Computed values

Calculations on InS (C2/m) (+3% (010) biaxial strain, out-of-plane dimension fixed) with CHGNet 0.3.0+D3(BJ) (machine-learned potential) (remark: doubtful: it relaxed to a cell whose proportions differ from the given one's by over 8%) yield a frequency of the lowest Γ-point optical mode (negative values denote imaginary frequencies) of 25.22 cm⁻¹. Calculations on BaAl2ZrO6 (R32) with GGA-PBE (remark: doubtful: it includes the strain energy of another functional's geometry) yield a formation energy from the elements of -2.81 eV atom⁻¹. Calculations on Cd<sub>2</sub>STe (P3m1) (+1.5% (0001) biaxial strain, out-of-plane dimension fixed) with SCAN yield an E<sub>strain</sub> of 3.453 meV atom⁻¹ and a ⟨σ<sub>∥</sub>⟩ (tension positive) of 1.420 GPa. With GGA-PBE, we obtain for GaAl<sub>2</sub>Sb<sub>2</sub>As (Imm2) a frequency of the lowest Γ-point optical mode (negative values denote imaginary frequencies) of 64.76 cm⁻¹. With PBE+D3, we obtain for MgZnPI (P3m1) a conduction-band effective mass of 0.21 m0. With GGA-PBE, we obtain for BAlN<sub>2</sub> (P-6m2) (remark: without LO-TO splitting) a highest phonon wavenumber at q = 0 (without LO–TO splitting) of 1189 cm⁻¹. Calculations on alpha-MoSi2 (I4/mmm) with LDA (VWN)+SOC yield a N(E<sub>F</sub>) of 0.084 states/eV per atom. With GGA-PBEsol, we obtain for Sr<sub>3</sub>SbCl<sub>3</sub> (Pm-3m) a B<sub>0</sub> of 30 GPa. Calculations on Sr2GaSbO6 (Fm-3m) (-1% biaxial strain in the (110) plane) with rSCAN yield a calculated minimum direct energy gap of 1.906 eV. With rVV10, we obtain for Ga<sub>2</sub>AlB<sub>2</sub>N<sub>5</sub> (Imm2) (-3.6% (001) biaxial strain, out-of-plane dimension fixed) (remark: without LO-TO splitting) a highest phonon wavenumber at q = 0 (without LO–TO splitting) of 1046 cm⁻¹. Calculations on SnGeC<sub>6</sub> (P-42m) with GFN1-xTB (tight binding) yield a B<sub>0</sub> of 279 GPa. With LDA, we obtain for VZr<sub>4</sub>Ti<sub>3</sub>Si<sub>8</sub> (Pm) (remark: doubtful: it includes the strain energy of another functional's geometry) a formation energy from the elements of -0.83 eV atom⁻¹. With GFN1-xTB (tight binding), we obtain for 2H-SiC (P63mc) (+1% biaxial strain in the (11-20) plane) a frequency of the lowest Γ-point optical mode (negative values denote imaginary frequencies) of 234.6 cm⁻¹. Calculations on Na3As-type Li<sub>3</sub>P (-0.5% (11-20) biaxial strain) with GGA-PBEsol yield a frequency of the lowest Γ-point optical mode (negative values denote imaginary frequencies) of 127.7 cm⁻¹. Calculations on Sr<sub>2</sub>HfPbO<sub>6</sub> (I4/m) with LDA yield a calculated band gap E<sub>g</sub> of 2.55 eV. Calculations on W4S5Se3 (Cm) (+3% biaxial strain in the (100) plane) with MACE-MPA-0+D3(BJ) (machine-learned potential) yield an E<sub>strain</sub> of 24.71 meV atom⁻¹ and a ⟨σ<sub>∥</sub>⟩ (tension positive) of 6.613 GPa.